Simulation summary

Compound, Case, Method, Remark, Quadrupole coupling C_Q of ¹⁷O [MHz], Field-gradient asymmetry η
amorphous form of Ga₂O₃, "O atom (bonded to 3 Ga at 1.83 to 1.96 Å), defect-free, quenched sample 3", r2SCAN meta-GGA, such values missed their lab check; a learned potential made the glass, 5.70, 0.47